First-principles data

Task: estimate the PET-MAD-S 1.6 (machine-learned potential) result for ordered Cs0.2K0.2Na0.6H [Cm] (remark: doubtful: the cell and its end members may not have kept one structure).
Answer: mixing enthalpy with respect to C2/m CsK4H5 and C2/m CsNa4H5 18.08 meV atom⁻¹

Task: estimate the SOGGA result for InPtMg [F-43m].
Answer: lowest optical phonon frequency at Γ (imaginary shown as negative) 145.3 1/cm